Computed values

formula  space group  case  experiment  theory  bulk modulus K [GPa]
Mg8O7(OH)2  Cm  -  -  r²SCAN+rVV10  137
rhombohedral As2 Cu4 Rb1  R-3m  nonmagnetic calculation  -  r2SCAN meta-GGA  61
orthorhombic Ag2 Ba1 O4  Cmmm  -  -  r²SCAN+rVV10  67
Li2EuBe2Ge2  P63/mmc  -  -  r²SCAN+rVV10  56
hexagonal ordered Ba0.5Ca0.5Cu4  P6/mmm  -  -  r2SCAN meta-GGA  54
CuRh2O6  Pnnm  no spin  -  r2SCAN meta-GGA  192
B2 CoAl  -  -  bulk modulus = 162 GPa (CsCl type)  r2SCAN meta-GGA  177
cubic Rb2 Sb1 Tl1  Fm-3m  -  -  r²SCAN+rVV10  18
rhombohedral Bi1 Te2 Tl1  R-3m  nonmagnetic calculation  -  r²SCAN+rVV10  35
tetragonal La1 Pt2 Si2  I4/mmm  -  -  r2SCAN meta-GGA  136
rhombohedral As3 Na1 Zn4  R-3m  -  -  r2SCAN meta-GGA  49
trigonal Mg1 Sc1 Se2  P-3m1  -  -  r2SCAN meta-GGA  75